mitrofanovite Pt₃Te₄ / r²SCAN / DOS within ~0.4 eV of EF 0.327 states/eV per atom